Computed values

formula & symmetry & case & theory & lowest zone-centre optic mode frequency (negative when imaginary) [cm⁻¹] \\
\hline
triclinic VNbMnO$_6$ & P1 & same cell size and shape as CuNbVO$_6$ & GGA-PBEsol & 77.75 \\
tetragonal SnHgAg$_2$S$_4$ & I-42m & - & optB88-vdW & 22.79 \\